Simulation summary

| Compound | Symmetry | Case | Method | Remark | Result |
|---|---|---|---|---|---|
| Ti(N(CH3)2)3(SiHCl2) + HN(CH3)2 product channel of the gas-phase Ti(N(CH3)2)4 + SiH2Cl2 reaction | - | - | transition-state theory with Eckart tunneling on ωB97M-V//ωB97X-D3(BJ) | not checked against measurements; part of the path wasn't followed, so the barrier may be higher | log10 k at 100 °C (high-pressure limit, k in cm³ molecule⁻¹ s⁻¹) -25.7; log10 k at 200 °C (high-pressure limit, k in cm³ molecule⁻¹ s⁻¹) -23.6; log10 k at 300 °C (high-pressure limit, k in cm³ molecule⁻¹ s⁻¹) -22.2; log10 k at 400 °C (high-pressure limit, k in cm³ molecule⁻¹ s⁻¹) -21.2 |
| amorphous GaZnO_x (Ga/Zn = 5/1) | - | O atom (bonded to 3 Ga; 3.87 Å from the defect) at an O vacancy with one H 4.0 Å away (charge +1; as H on metal; the missing O was bonded to 3 Ga; the metals nearest to the vacant site are Ga at 1.7 Å, Ga at 2.1 Å, Ga at 2.4 Å, Ga at 3.0 Å and Ga at 3.4 Å) | DFT (r2SCAN) | such values missed their lab check; a learned potential made the glass; includes a lasting rearrangement of the glass | electric quadrupole coupling constant C_Q of the O-17 nucleus 4.85 MHz; quadrupolar asymmetry parameter ηQ 0.59 |
| Ge-centred dangling bond with Si₂Ge back-bonds near the SiO2/Si0.5Ge0.5(001) interface with Si0.5Ge0.5 at its own relaxed lattice constant | - | 0.5 Å into the Si0.5Ge0.5 from interface 2, total charge 0, reaction: Ge-H + HCl → Ge-Cl + H2 | HISS | one path at one site in one model; the start differs between HSE06 and r2SCAN; not checked against measurements | forward energy barrier 1.54 eV; reaction energy (negative = exothermic) 0.32 eV |
| pristine (0001) facet of β-phase Si3N4 | - | C atom (in C3H7O; bonded to 3 H and C; C-C 1.52 Å) of reacted iPrOH (split into C3H7O (on Si) and H (on N)), coverage 0.67 per nm² | PBEsol ΔSCF on r2SCAN+rVV10 geometries | not checked against measurements; the surface is metastable, as it has a lower form; other products may be lower | C 1s chemical shift with respect to C bonded to 3 H and C in isopropyl alcohol vapor, averaged over 2 atoms -0.58 eV |
| amorphous In-Ga oxide (In:Ga = 1:5) | - | In atom (neighbours O at 2.03, 2.13, 2.21, 2.24, 2.36 and 2.43 Å; nearest metal Ga at 3.07 Å), defect-free, quenched sample 8 | LAK ΔSCF on r2SCAN geometries | not checked against measurements; a learned potential made the glass | In 3d binding energy relative to the average for indium in the defect-free film 0.27 eV |
| monoclinic As2Te3 | - | niobium-on-arsenic substitution (NbAs), on the 4i site with 6 Te neighbours at a mean 2.87 Å, with the pure elements as reservoirs | rev-vdW-DF2 with HSE06 band edges | not checked against measurements | defect formation energy E^f for a mid-gap Fermi level -0.48 eV; lowest-formation-energy charge state at midgap 2 e |
| polar orthorhombic (Pca21) Hf0.5Zr0.5O2 with N on 3.12% of the anion sites and compensating vacancies on 1.56% of the O sites | - | (001) film at 0% biaxial strain, one quasi-random Hf16Zr16O61N2 cell, uniform polarization reversal with oxygen crossing the cation planes, through Pbcm | HSE06 on r2SCAN+rVV10 geometries | not checked against measurements | ferroelectric switching barrier 195.9 meV per formula unit |
| 3C-SiC | F-43m | magnesium-on-silicon substitution (MgSi), 3C polytype, charge 0, spin 1, about C3v symmetry, nucleus: C with 3 Si at 1.82 Å and 1 Mg at 2.04 Å, 3.44 Å from the atom with the most spin | DD-PBE0 on HSE06 geometries | - | isotropic ¹³C hyperfine coupling constant -2.37 MHz; dipolar ¹³C hyperfine coupling constant T (A∥ = a_iso + 2T) -0.45 MHz; Voronoi spin population of the atom 0.013 electrons |